First-principles data

| Crystal | Case | Functional | Remark | Result |
|---|---|---|---|---|
| bare NiSi(010), in the setting Pnma, whose b is the shortest axis | surface Ni atom (bonded to H and 5 Si, and to Si of the adsorbate; 0.2 Å above the adsorbate-free surface's top heavy atom) beside reacted SiH3Cl (split into SiH3 (on Ni and Si) and Cl (on Si)), coverage 0.89 per nm² | r2SCAN ΔSCF on r2SCAN+rVV10 geometries | its lab check passed, but had no case like this; the thin slab distorts; the surface is metastable, as it has a lower form; its calibration, in a metal, may not carry over; other products may be lower | Ni 2p3/2 core-electron binding energy (CEBE) from EF on a scale anchored to one measured line 853.18 eV |
| clean NiAl(110) surface | surface Ni atom (bonded to 8 Al and 6 Ni; 2.1 Å below the surface's top heavy atom; one of 8 alike) | PBEsol ΔSCF on r2SCAN+rVV10 geometries | its lab check passed, but had no case like this | Ni 2p3/2 core-electron binding energy (CEBE) from EF on a scale anchored to one measured line 852.82 eV; ΔBE(Ni 2p3/2) vs. the substrate peak -0.05 eV |